First-principles data

monoclinic Ag3 Br2 Cl6 Ta1 (space group C2/m) | r2SCAN+rVV10 | Ta–Cl nearest-neighbor distance: 2.35 angstrom | Ag–Br nearest-neighbor distance: 2.60 angstrom
hexagonal Ge6 La2 Sr1 (space group P6/mmm) | r2SCAN | distance between nearest germanium atoms: 2.51 angstrom | La–Ge nearest-neighbor distance: 3.35 angstrom | Sr–Ge nearest-neighbor distance: 3.37 angstrom
hexagonal C1 Ge1 Ta1 Ti1 (space group P63mc) | r2SCAN | Ti–C nearest-neighbor distance: 2.13 angstrom | Ta–C nearest-neighbor distance: 2.18 angstrom | Ti–Ge nearest-neighbor distance: 2.71 angstrom
cubic Pt1 Rh1 Zn2 (space group Fm-3m) | r2SCAN | Pt–Zn nearest-neighbor distance: 2.61 angstrom | Rh–Zn nearest-neighbor distance: 2.61 angstrom
tetragonal Ge1 Hf4 P1 (space group P4/mcc) | r2SCAN | distance between nearest germanium atoms: 2.65 angstrom | distance between nearest phosphorus atoms: 2.65 angstrom | Hf–P nearest-neighbor distance: 2.73 angstrom
monoclinic Ba1 N4 Ta2 (space group Cc) | r2SCAN | Ta–N nearest-neighbor distance: 1.91 angstrom | Ba–N nearest-neighbor distance: 2.68 angstrom
orthorhombic La1 Mg4 Pt1 (space group Pmma) | r2SCAN | Mg–Pt nearest-neighbor distance: 2.67 angstrom | La–Pt nearest-neighbor distance: 2.96 angstrom
orthorhombic Cs2 Np1 Pt3 S6 (space group Fmmm) | r2SCAN+rVV10 | Pt–S nearest-neighbor distance: 2.34 angstrom | Np–S nearest-neighbor distance: 2.72 angstrom | Cs–S nearest-neighbor distance: 3.36 angstrom
Na4OIBr (space group I4mm) | r2SCAN | Na–O nearest-neighbor distance: 2.24 angstrom | Na–I nearest-neighbor distance: 3.09 angstrom | Na–Br nearest-neighbor distance: 3.17 angstrom
CaB12H12 (space group C2/c) | r2SCAN | B–H nearest-neighbor distance: 1.19 angstrom | Ca–H nearest-neighbor distance: 2.33 angstrom
hexagonal Al2 Ba1 Pd3 (space group P6/mmm) | r2SCAN | Pd–Al nearest-neighbor distance: 2.59 angstrom | Ba–Al nearest-neighbor distance: 3.37 angstrom
triclinic Ba1 Co2 F8 Sb1 (space group P-1) | r2SCAN+U | Co–F nearest-neighbor distance: 2.00 angstrom | Sb–F nearest-neighbor distance: 2.21 angstrom | Ba–F nearest-neighbor distance: 2.57 angstrom
monoclinic Ba3 Ce1 Cr2 O9 (space group C2) | r2SCAN+U | Cr–O nearest-neighbor distance: 1.88 angstrom | Ce–O nearest-neighbor distance: 2.20 angstrom | Ba–O nearest-neighbor distance: 2.78 angstrom
tetragonal As4 Ca2 Nb1 Ni3 (space group P-4m2) | r2SCAN | Ni–As nearest-neighbor distance: 2.37 angstrom | Nb–As nearest-neighbor distance: 2.56 angstrom | Ca–As nearest-neighbor distance: 3.10 angstrom
orthorhombic Cr3 Rh5 (space group Amm2) | r2SCAN | Cr–Rh nearest-neighbor distance: 2.64 angstrom | distance between nearest rhodium atoms: 2.65 angstrom
orthorhombic Ge1 Se1 Te3 Zr1 (space group Cmc21) | r2SCAN+rVV10 | Te–Se nearest-neighbor distance: 2.55 angstrom | Ge–Te nearest-neighbor distance: 2.67 angstrom | Zr–Se nearest-neighbor distance: 2.76 angstrom
monoclinic At1 Br4 Na5 (space group C2/m) | r2SCAN+rVV10 | Na–Br nearest-neighbor distance: 2.89 angstrom | Na–At nearest-neighbor distance: 3.16 angstrom
MnIn2Se2S2 (space group C2) | r2SCAN+rVV10 | Mn–S nearest-neighbor distance: 2.41 angstrom | In–S nearest-neighbor distance: 2.49 angstrom | Mn–Se nearest-neighbor distance: 2.54 angstrom
monoclinic Ag1 Au6 Sr2 Zn1 (space group C2/m) | r2SCAN | Au–Zn nearest-neighbor distance: 2.57 angstrom | Ag–Au nearest-neighbor distance: 2.74 angstrom | Sr–Au nearest-neighbor distance: 3.26 angstrom
hexagonal Al3 Au1 Ca3 Si2 (space group P-62m) | r2SCAN | Al–Si nearest-neighbor distance: 2.69 angstrom | Au–Al nearest-neighbor distance: 2.76 angstrom | Ca–Au nearest-neighbor distance: 2.96 angstrom
monoclinic C9H18O5 (space group P21) | r2SCAN+rVV10 | H–O nearest-neighbor distance: 0.98 angstrom | C–H nearest-neighbor distance: 1.09 angstrom
tetragonal Mg1 Nb1 Zn6 (space group P4/mmm) | r2SCAN | Nb–Zn nearest-neighbor distance: 2.76 angstrom | distance between nearest zinc atoms: 2.76 angstrom | Mg–Zn nearest-neighbor distance: 2.79 angstrom
RhAgZn6 (space group Pmm2) | r2SCAN | distance between nearest zinc atoms: 2.55 angstrom | Rh–Zn nearest-neighbor distance: 2.62 angstrom | Ag–Zn nearest-neighbor distance: 2.68 angstrom
cubic Co1 Cu6 Ge1 S8 (space group F-43m) | r2SCAN | Co–S nearest-neighbor distance: 2.19 angstrom | Cu–S nearest-neighbor distance: 2.24 angstrom | Ge–S nearest-neighbor distance: 2.25 angstrom
Hf2CuBi (space group P21/m) | r2SCAN | Hf–Cu nearest-neighbor distance: 2.66 angstrom | Cu–Bi nearest-neighbor distance: 2.70 angstrom
trigonal Mn4 O12 Sr3 (space group P-3m1) | r2SCAN+U | Mn–O nearest-neighbor distance: 1.87 angstrom | Sr–O nearest-neighbor distance: 2.69 angstrom
triclinic Bi1 Cl14 Rb1 (space group P1) | r2SCAN+rVV10 | distance between nearest chlorine atoms: 2.02 angstrom | Bi–Cl nearest-neighbor distance: 2.51 angstrom | Rb–Cl nearest-neighbor distance: 3.31 angstrom
monoclinic As3 Rh4 Sb1 (space group Pm) | r2SCAN | Rh–As nearest-neighbor distance: 2.40 angstrom | Rh–Sb nearest-neighbor distance: 2.59 angstrom
orthorhombic Ir1 Nb6 Ta1 (space group Cmmm) | r2SCAN | Nb–Ir nearest-neighbor distance: 2.81 angstrom | distance between nearest niobium atoms: 2.82 angstrom | Ta–Nb nearest-neighbor distance: 2.82 angstrom
trigonal H2 Se1 Te1 Y2 (space group P-3m1) | r2SCAN | Y–H nearest-neighbor distance: 2.26 angstrom | Y–Se nearest-neighbor distance: 2.97 angstrom | H–Te nearest-neighbor distance: 3.10 angstrom
trigonal CdO (cadmium oxide) (space group P3m1) | r2SCAN | Cd–O nearest-neighbor distance: 2.19 angstrom
orthorhombic Au1 K1 O2 Rb2 (space group Pnnm) | r2SCAN+rVV10 | Au–O nearest-neighbor distance: 2.01 angstrom | Rb–O nearest-neighbor distance: 2.68 angstrom | K–O nearest-neighbor distance: 2.81 angstrom